Calculated properties

Crystal	System	Method	Remark	ΔBE(Zn 2p) relative to the Zn mean in the defect-free film [eV]
low-density amorphous structure of InGaZnO4 at 4.75 grams per cubic centimetre	Zn atom (neighbours O at 1.95, 1.97, 1.98 and 2.03 Å; nearest metal Zn at 3.04 Å), defect-free, melt-quenched sample 3	r²SCAN ΔSCF	not checked against measurements; a learned potential made the glass	-0.04